r2SCAN with HSE06 band edges predicts that ScSi on Si(001), with segregated Ga (remark: this method failed its lab check) has a Schottky barrier height for electrons of 0.42 eV and a Schottky barrier height for holes of 0.69 eV.
r²SCAN predicts that a-SiO₂/largely crystalline HfO₂ with a dipole layer of mixed oxide, 75% Zr plus 25% Ta (remark: a learned potential made the glass) has a gate threshold voltage shift of -0.126 V, an added thickness of 2.827 Å and a ΔE per cation vs. crystalline oxide of 0.351 eV.
r2SCAN+rVV10 gives the 2D heterostructure PtSeS/WTe₂ (remark: unreliable, as it has next to no gap) a binding energy per unit area of 16.40 meV Å⁻², a d_interlayer of 3.56 Å and an interface dipole Δ of 0.282 eV.
r²SCAN predicts that NbCrN on a SiGe (100) substrate has an interfacial energy σ of 0.69 J m⁻².
r2SCAN+rVV10 with HSE06 band edges gives cubic CaTe (100) deposited on polar orthorhombic ZrO₂ (100) a valence band lineup (CaTe measured from ZrO₂) of 3.43 eV and a conduction band lineup (CaTe measured from ZrO₂) of -0.05 eV.
HSE06 with spin–orbit coupling gives the AlGaN (Al fraction 0.6875)/AlGaN (Al fraction 0.5) heterojunction on AlN(0001) a conduction band lineup (Al₀.₅Ga₀.₅N measured from Al₀.₆₈₇₅Ga₀.₃₁₂₅N) of -0.268 eV, a computed bandgap of Al₀.₆₈₇₅Ga₀.₃₁₂₅N of 4.797 eV and a computed bandgap of Al₀.₅Ga₀.₅N of 4.367 eV.
r2SCAN+rVV10 with HSE06 band edges predicts that I4/mmm MoSi2(001) on I4/mcm Ba3SiO5(001) (remark: this method failed a lab check: a barrier's change between two metals on one substrate) has a Schottky barrier height for electrons of 2.77 eV and a Schottky barrier height for holes of 2.17 eV.
r2SCAN with HSE06 band edges gives CaPd/a-HfO₂ (remark: a learned potential made the glass; doubtful) a Schottky barrier height for holes of 4.544 eV.
r2SCAN+rVV10 gives L12 ThRh₃ (111) on a monoclinic Nb₂O₅ (100) substrate (remark: this method failed a lab check: work of separation) a work of separation W_sep of 1.61 J m⁻².
r2SCAN+rVV10 with HSE06 band edges predicts that a film of Ru (0001) on diamond-structured C (001) has a Schottky barrier height for electrons of 4.50 eV.
r2SCAN with HSE06 band edges gives Pt on an InP (110) substrate (remark: this method failed a lab check: a barrier's change between two contacts on one III–V crystal; this method failed a lab check: a barrier's change between two nitrides or other such compounds on Si or Ge) a Schottky barrier height for electrons of 0.45 eV and a Schottky barrier height for holes of 0.88 eV. Experimentally, Pt on InP has a Schottky barrier for electrons of 0.54 eV (300 K, n-type) and a Schottky barrier for holes of 0.91 eV (in hydrogen).
a dielectric-dependent hybrid with spin–orbit coupling gives the K₀.₅Na₀.₅SbO₃/Ca₀.₅Pb₀.₅TiO₃ heterojunction on Ca₀.₅Pb₀.₅TiO₃(001) a valence band lineup (K₀.₅Na₀.₅SbO₃ measured from Ca₀.₅Pb₀.₅TiO₃) of -2.221 eV, a computed bandgap of K₀.₅Na₀.₅SbO₃ of 2.727 eV and a computed bandgap of Ca₀.₅Pb₀.₅TiO₃ of 2.221 eV.
r2SCAN+rVV10 gives tetragonal Ti₅Se₄ (110) on an orthorhombic BaZnOS (010) substrate a shortest nearest-neighbor distance across the interface of 2.55 Å and an interface dipole Δ of 0.21 eV.
r2SCAN+rVV10 with HSE06 band edges gives the Ag (110)–1L-GaSe interface (remark: this method failed a lab check: a barrier's change between two contacts, against spectra) a Schottky barrier height for electrons of 0.529 eV and a Schottky barrier height for holes of 2.459 eV.
r2SCAN+rVV10 gives cubic ScAs (100) on a cubic NiAl (110) substrate a work of separation W_sep of 1.74 J m⁻², a shortest nearest-neighbor distance across the interface of 2.33 Å and a contact potential difference (CPD) of -0.57 eV.
r2SCAN+rVV10 gives I4/mmm Y2BiO2(001) on P21/c La2Si2O7(011) a shortest nearest-neighbor distance across the interface of 3.33 Å and an interface dipole Δ of 1.09 eV.
r²SCAN gives LaB6 on 3C-SiC(110) an interfacial energy σ of 2.65 J m⁻².
r2SCAN+rVV10 predicts that the Td-MoTe₂–1L-ZrSe₂ interface has an unrelaxed work of adhesion of 0.286 J m⁻², an out-of-plane spacing between the 2D layer and the electrode of 3.22 Å, a work function Φ of the contact of 4.646 eV and a vacuum level shift on adding the 2D layer of 0.543 eV.
r2SCAN+rVV10 predicts that tetragonal GeO₂ (100) on a triclinic Mg₂V₂O₇ (001) substrate has a work of separation W_sep of 1.00 J m⁻², a shortest nearest-neighbor distance across the interface of 1.82 Å and an interface dipole Δ of 1.34 eV.
r2SCAN+rVV10 with HSE06 band edges predicts that P6/mmm YSi2(10-10) on Ama2 Sr2GeSe4(010) (remark: this method failed a lab check: a barrier's change between two metals on one substrate) has a Schottky barrier height for electrons of 1.45 eV and a Schottky barrier height for holes of 1.19 eV.
r2SCAN+rVV10 with HSE06 band edges gives the Au (100)–1L-BiOI interface (remark: this method failed a lab check: a barrier's change between two contacts, against spectra) a Schottky barrier height for holes of 2.35 eV.
HSE06 with spin–orbit coupling gives the In₀.₈₇₅Al₀.₁₂₅As₀.₁₂₅Sb₀.₈₇₅/InAsSb (Sb fraction 0.9375) heterojunction on InAs₀.₀₆₂₅Sb₀.₉₃₇₅(110) (remark: a layer has next to no gap) a conduction band lineup (InAs₀.₀₆₂₅Sb₀.₉₃₇₅ measured from In₀.₈₇₅Al₀.₁₂₅As₀.₁₂₅Sb₀.₈₇₅) of -0.014 eV, a valence band lineup (In₀.₈₇₅Al₀.₁₂₅As₀.₁₂₅Sb₀.₈₇₅ measured from InAs₀.₀₆₂₅Sb₀.₉₃₇₅) of -0.033 eV, a computed bandgap of In₀.₈₇₅Al₀.₁₂₅As₀.₁₂₅Sb₀.₈₇₅ of 0.051 eV and a computed bandgap of InAs₀.₀₆₂₅Sb₀.₉₃₇₅ of 0.004 eV.
r2SCAN+rVV10 gives cubic YPd₃ (111) on a face-centered cubic Al (111) substrate a work of separation W_sep of 3.07 J m⁻², a shortest nearest-neighbor distance across the interface of 2.39 Å and a contact potential difference (CPD) of 0.01 eV.
HSE06 with spin–orbit coupling gives the ZnS₀.₀₆₂₅Se₀.₈₇₅Te₀.₀₆₂₅/ZnSe heterojunction on MgS(001) a conduction band lineup (ZnSe measured from ZnS₀.₀₆₂₅Se₀.₈₇₅Te₀.₀₆₂₅) of -0.006 eV, a valence band lineup (ZnS₀.₀₆₂₅Se₀.₈₇₅Te₀.₀₆₂₅ measured from ZnSe) of 0.121 eV, a computed bandgap of ZnS₀.₀₆₂₅Se₀.₈₇₅Te₀.₀₆₂₅ of 2.209 eV and a computed bandgap of ZnSe of 2.323 eV.
r2SCAN+rVV10 predicts that tetragonal Fe₂B (101) on a hexagonal Zn (10-10) substrate has a work of separation W_sep of 2.73 J m⁻², a shortest nearest-neighbor distance across the interface of 2.21 Å and a contact potential difference (CPD) of -0.08 eV.
r2SCAN+rVV10 predicts that hexagonal Ti (0001) on a rhombohedral InSe (0001) substrate has a shortest nearest-neighbor distance across the interface of 2.45 Å and an interface dipole Δ of -0.72 eV.
r2SCAN+rVV10 with HSE06 band edges gives tetragonal MgF₂ (101) deposited on orthorhombic Ca₂SnO₄ (010) a valence band lineup (MgF₂ measured from Ca₂SnO₄) of -3.39 eV and a conduction band lineup (MgF₂ measured from Ca₂SnO₄) of 1.76 eV.
a dielectric-dependent hybrid with spin–orbit coupling gives the β-(Al₀.₁₂₅Ga₀.₈₇₅)₂O₃/β-Al₀.₇₅In₀.₂₅GaO₃ heterojunction on β-Ga₂O₃(−201) a conduction band lineup (β-Al0.75In0.25GaO3 measured from β-(Al0.125Ga0.875)2O3) of 0.373 eV, a computed bandgap of β-(Al0.125Ga0.875)2O3 of 5.247 eV and a computed bandgap of β-Al₀.₇₅In₀.₂₅GaO₃ of 5.527 eV.
a dielectric-dependent hybrid with spin–orbit coupling gives the BiAlO₃/La₀.₅Bi₀.₅AlO₃ heterojunction on BiAlO₃(001) a valence band lineup (BiAlO₃ measured from La₀.₅Bi₀.₅AlO₃) of 0.550 eV, a computed bandgap of BiAlO₃ of 2.973 eV and a computed bandgap of La₀.₅Bi₀.₅AlO₃ of 4.160 eV.
r²SCAN predicts that HfRh on a H-terminated diamond (111) substrate has an interfacial energy σ of 0.40 J m⁻².
r2SCAN with HSE06 band edges gives Y on a 4H-SiC (000-1) substrate (remark: this method failed its lab check) a Schottky barrier height for electrons of 2.20 eV and a Schottky barrier height for holes of 0.94 eV.
r²SCAN predicts that crystalline Sc/a-HfO₂ (remark: a learned potential made the glass; this method failed its lab check) has a WF_eff of 3.437 eV.